Calculated properties

ordered ZnSn₀.₅Ge₀.₅O₃ (space group No. 146), +0.8% biaxial strain in the (0001) plane; HSE06@PBE; calculated electronic band gap: 3.13 eV
InGaPSb (space group Pmm2), +2.4% biaxial strain in the (100) plane; r²SCAN; strain-induced change in total energy: 11.68 meV/atom; mean biaxial stress (tension positive): 2.873 GPa